{"compound": "ZrS3 (zirconium trisulphide)", "space_group": "P2_1/m", "method": "r²SCAN+D3(BJ)", "volume [Å³/atom]": 20.8}
{"compound": "Ag5In4", "space_group": "P-1", "system": "neutral Ag vacancy (next to 6 Ag and 6 In), 36-atom cell, In-rich", "method": "hybrid DFT (HSE06)", "remark": "doubtful: it includes the strain energy of another functional's geometry", "defect formation energy [eV]": 0.39}
{"compound": "PtPd3Bi8", "space_group": "R-3", "method": "DFT-PBEsol", "density of states within about 0.4 eV of the Fermi level [states/eV per atom]": 0.446}
{"compound": "MgPd3P", "space_group": "P2_1/m", "system": "(010) facet, 7.8 Å film", "method": "optB86b-vdW", "remark": "doubtful: it includes the strain energy of another functional's geometry", "surface energy [J/m2]": 1.28}
{"compound": "MnFeIrAl", "space_group": "R3m", "system": "Pt substituting for Fe, 1 in 8", "method": "optB86b-vdW", "remark": "doubtful", "density of states within about 0.4 eV of the Fermi level [states/eV per atom]": 0.683, "spin polarisation near the Fermi level [%]": 4.01, "net spin moment of the cell [μB]": 0.159, "largest spin moment on one atom [μB]": 2.930}
{"compound": "Y3Sn7", "space_group": "Cmmm", "system": "(100) facet, 8.7 Å film", "method": "hybrid DFT (HSE06)", "computed band gap [eV]": 0.00}
{"compound": "Pd2Au2AgCu2", "space_group": "C2/m", "system": "(001) facet, 17.7 Å film", "method": "BEEF-vdW", "work function [eV]": 4.92}
{"compound": "Sc3Pd7", "space_group": "C2/m", "method": "WC", "remark": "doubtful: it includes the strain energy of another functional's geometry", "energy of formation [eV/atom]": -0.92}
{"compound": "PbS", "space_group": "P21/m", "system": "(010) surface, 6.0 Å film", "method": "DFT-PBEsol", "electron affinity [eV]": 4.12, "observed": "PbS (Fm-3m): electron affinity = 4.6 eV (300 K)"}
{"compound": "Hf2NbCr2N5", "space_group": "R3m", "system": "O incorporated on the N sublattice (next to 3 Hf and 3 Nb), 1 in 20", "method": "hybrid DFT (HSE06)", "net spin moment of the cell [μB]": 21.28, "largest spin moment on one atom [μB]": 2.661}
{"compound": "ordered In0.6Ga0.4Sb", "space_group": "I-4m2", "method": "DFT-PBEsol", "shear modulus (Hill average) [GPa]": 23.24, "Young's modulus (Hill average) [GPa]": 59.59, "elastic constant C11 [GPa]": 79.79, "elastic constant C12 [GPa]": 21.73, "elastic constant C13 [GPa]": 34.98, "elastic constant C33 [GPa]": 67.37}
{"compound": "V4SiSe8", "space_group": "F-43m", "system": "(001) surface, 14.9 Å film", "method": "DFT-PBEsol", "surface energy [J/m2]": 0.35}